First-principles data

With HSE06 hybrid DFT, we obtain for ordered Rb₀.₅Li₀.₅IO₃ (Pm, no. 6) a mean bond length between the Li site and its 12 nearest neighbours of 3.181 Å.